* SnS2 (Fd-3m), Al substituting for Sn, 12.5% Al: DFT-PBEsol (remark: doubtful) net spin magnetic moment per cell 0.488 Bohr magnetons, maximum local spin moment 0.027 Bohr magnetons
* (11-20)-oriented ordered In0.5Al0.5N surface (P3m1), 10.0 Å thick film: DFT-PBE surface energy per unit area 1.29 J/m^2